First-principles data

Within r²SCAN, an interstitial N atom paired with a Si dopant on a Hf site in monoclinic HfO<sub>2</sub> (P2<sub>1</sub>/c, no. 14) (most favourable atomic arrangement for each defect charge) (remark: the supercell may bias an open shell's anisotropy; not checked against measurements) is found to have a slope of defect formation energy vs. (001) biaxial tensile strain, charge state +2, Fermi level at VBM of -102 meV/% and a linear coefficient of E<sub>f</sub>(ε) for uniaxial stress in the [100] direction, ε > 0 in tension, charge state +2, ε<sub>F</sub> at the VBM of 64 meV/%.
Interstitial Cu in α-Al2O3 (R-3c) (in its lowest form at each charge) was studied in r²SCAN (remark: the supercell may bias an open shell's anisotropy; not checked against measurements), where its slope of defect formation energy vs. (001) biaxial tensile strain, charge state +2, Fermi level at VBM equals 5 meV/%, its lowest slope of formation energy vs. tensile strain among defect orientations, uniaxial stress along [100], charge +2, Fermi level at the valence band maximum equals -12 meV/% and its formation energy change per unit tensile strain under [100] uniaxial stress, highest value over orientations, q = +2, E<sub>F</sub> at the valence band maximum equals 28 meV/%.